r2SCAN predicts that Fe substituting for Rh (site 1 of 3) in Sc2Ir3Rh3B4 (P2/m) (1 in 6) has a density of states within about 0.4 eV of the Fermi level of 0.341 states/eV per atom, a spin polarisation near the Fermi level of 7.83 %, a net spin moment of the cell of 1.62 μB and a largest spin moment on one atom of 1.156 μB.